Computed values

bare C54-phase TiSi₂(001), surface Ti atom (bonded to 7 Si, and to O and C of the adsorbate; 0.1 Å above the adsorbate-free surface's top heavy atom) beside intact adsorbed CoCp(CO)2, surface concentration Γ = 0.64 nm⁻² by r2SCAN+rVV10 (remark: the thin slab distorts; the surface is metastable, as it has a lower form; at best metastable, as a reacted form is lower; a bond of the surface opens) -> Ti-Si bond length (min) 2.54 Å, maximum Ti–Si bond length 2.94 Å, Ti–O bond length to the adsorbate 2.04 Å, Ti–C bond length to the adsorbate 2.18 Å